Task: estimate the Boltzmann transport at a constant relaxation time (r2SCAN's bands fitted to HSE06's, with spin-orbit coupling) result for orthorhombic RuTe2 (temperature: 600, bands: hse06, doping: 21).
Answer: S (p-type, 10²¹ cm⁻³, 600 K, constant τ) 53 μV K⁻¹, conductivity effective mass m*c at 600 K for a hole concentration of 10²¹ cm⁻³ 0.80 m_0, Nv*K* (p = 10²¹ cm⁻³, T = 600 K) 1.2, power factor S²σ at optimal hole doping at 600 K for a relaxation time of 10 fs 12.7 μW/(cm K²), best-axis power factor S²σ at optimal hole doping at 600 K for a relaxation time of 10 fs 15.2 μW/(cm K²) and p-type power factor anisotropy at 600 K (best-axis peak over worst-axis value at the same doping) 1.6

Q: What does Boltzmann transport at a constant relaxation time (r2SCAN's bands fitted to HSE06's, with spin-orbit coupling) give for RuS2 (Pnnm) (temperature: 600, bands: hse06, doping: 21)?
A: The S (p-type, 10²¹ cm⁻³, 600 K, constant τ) is 176 μV K⁻¹, the conductivity effective mass m*c at 600 K for a hole concentration of 10²¹ cm⁻³ is 1.04 m_0, the Nv*K* (p = 10²¹ cm⁻³, T = 600 K) is 7.1, the power factor S²σ at optimal hole doping at 600 K for a relaxation time of 10 fs is 83.3 μW/(cm K²), the best-axis power factor S²σ at optimal hole doping at 600 K for a relaxation time of 10 fs is 124.6 μW/(cm K²) and the p-type power factor anisotropy at 600 K (best-axis peak over worst-axis value at the same doping) is 2.1.